Computed values

[DFT (PBE)] rhombohedral LaNb6S8 (R-3, No. 148): density = 5.33 g/cm3, energy above the convex hull of competing phases = 128 meV per atom, cohesive energy = 5.84 eV/atom, total density of states (TDOS) at EF = 0.72 per eV per atom
[DFT (PBE)] BaMgTiO4 (Cc): density = 3.83 g/cm3, energy above the convex hull of competing phases = 34 meV per atom, cohesive energy = 5.97 eV/atom
[DFT (r2SCAN)] hexagonal Ta2CAs (P6_3/mmc, No. 194): density = 13.12 g/cm3, energy above the convex hull of competing phases = -1 meV per atom, cohesive energy = 7.27 eV/atom, total density of states (TDOS) at EF = 0.29 per eV per atom
[DFT (r2SCAN)] orthorhombic VWCN (Pmm2, No. 25): density = 11.35 g/cm3, energy above the convex hull of competing phases = 104 meV per atom, cohesive energy = 6.92 eV/atom, total density of states (TDOS) at EF = 0.13 per eV per atom
[r2SCAN+rVV10] orthorhombic Hf5Sn2Sb2 (Cmcm, No. 63): density = 11.87 g/cm3, cohesive energy = 5.64 eV/atom, total density of states (TDOS) at EF = 0.305 per eV per atom
[r2SCAN+D4] orthorhombic Te2Cl (Fmmm, No. 69): density = 5.15 g/cm3, energy above the convex hull of competing phases = 125 meV per atom, total density of states (TDOS) at EF = 0.20 per eV per atom [experiment: Te2Cl (Pnma): density = 5.08 g/cm³ (single crystal, X-ray)]
[r2SCAN+D4] orthorhombic GaRhI6 (F222, No. 22): density = 5.62 g/cm3, energy above the convex hull of competing phases = 48 meV per atom
[DFT (r2SCAN)] VBO4 (R-3): density = 1.76 g/cm3, energy above the convex hull of competing phases = 33 meV per atom, cohesive energy = 6.14 eV/atom
[r2SCAN+rVV10] anti-Th3P4-type Gd4Bi3: density = 9.99 g/cm3, cohesive energy = 4.51 eV/atom
[DFT (r2SCAN)] monoclinic AlB2AsO6 (C2, No. 5): density = 2.87 g/cm3, energy above the convex hull of competing phases = 53 meV per atom, cohesive energy = 5.97 eV/atom
[r2SCAN+U] triclinic Li2Co3F12 (P1, No. 1): density = 3.79 g/cm3, energy above the convex hull of competing phases = 44 meV per atom
[DFT (r2SCAN)] La2NiH6 (P3m1): density = 5.00 g/cm3, cohesive energy = 3.51 eV/atom
[r2SCAN+rVV10] trigonal NbBS (P-3m1, No. 164): density = 5.33 g/cm3, energy above the convex hull of competing phases = -25 meV per atom, cohesive energy = 6.44 eV/atom, total density of states (TDOS) at EF = 0.20 per eV per atom
[DFT (r2SCAN)] orthorhombic WO2Cl2 (Fmm2, No. 42): density = 4.40 g/cm3, energy above the convex hull of competing phases = -27 meV per atom, cohesive energy = 5.04 eV/atom [experiment: WO2Cl2 (orthorhombic): density = 4.67 g/cm³ (298 K)]
[DFT (r2SCAN)] tetragonal Cs4Al3F13 (P4/mmm, No. 123): density = 4.48 g/cm3, cohesive energy = 4.80 eV/atom
[DFT (r2SCAN)] Li5SiN3 (Imm2): density = 2.30 g/cm3, energy above the convex hull of competing phases = 35 meV per atom, cohesive energy = 3.85 eV/atom [experiment: Li5SiN3 (cubic, Ia-3): density = 2.23 g/cm³]